Crystal; Space group; System; Method; Calculated electronic gap between occupied and empty levels [eV]
monoclinic Sb2STe2; Cm, #8; neutral interstitial S, 30-atom cell; HSE06+D3(BJ); 0.184